Simulation summary

Compound & Case & Theory & Remark & Result \\
\hline
Si(111), with one F on each top Si atom & etch step (*Si)3SiF + HF(g) → (*Si)2SiF2 + *SiH (HF breaking the Si-Si back bond), 1.15 nm² cell & r2SCAN+rVV10 & - & r(Si-F) at the TS, bond formed 1.83 Å; r(Si-H) at the TS, bond formed 1.86 Å; interatomic F-H distance in the activated complex (bond cleaved by the reaction) 1.09 Å; Si-Si interatomic distance at the saddle point, a bond the reaction breaks 2.82 Å; lower bound on ν‡, the imaginary frequency at the saddle point 673 1/cm \\
a-SiO$_{2}$ with 4.1 surface OH sites per nm² & etch step (*O)3SiF + CF4(g) → (*O)2SiF2 + *OCF3 (CF4 breaking the Si-O back bond), at the Si that starts bonded to F at 1.56, O at 1.61, O at 1.62 and O at 1.63 Å, whose 1.63 Å bond breaks, 1.45 nm² cell & r2SCAN+rVV10 & one patch of a glass that a learned potential made; one site of one small amorphous model; the surface is metastable, as it has a lower form & Si-F distance at the transition state (a bond that the reaction forms) 1.72 Å; O-C distance at the transition state (a bond that the reaction forms) 2.59 Å; fluorine–carbon separation in the transition state for the bond that breaks 2.50 Å; silicon–oxygen separation in the transition state for the bond that breaks 1.71 Å \\
a-Si$_{3}$N$_{4}$ surface at coverages of 4.3 nm⁻² for NH$_{2}$ and 4.3 nm⁻² for NH & etch step (*N)2(*NH)Si(NH2) + HF(g) → (*N)2SiF(NH2)···*NH2 (HF adding across the Si-N back bond (to *NH)), at the Si that starts bonded to N at 1.71, N at 1.71, N at 1.81 and N at 1.85 Å, 1.16 nm² cell & r2SCAN+rVV10 & one patch of a glass that a learned potential made; one site of one small amorphous model; the surface is metastable, as it has a lower form & Si-F distance at the transition state (a bond that the reaction forms) 2.28 Å; N-H distance at the transition state (a bond that the reaction forms) 1.03 Å; fluorine–hydrogen separation in the transition state for the bond that breaks 1.75 Å; ν$_{imag}$(TS) (lower bound) 240 1/cm \\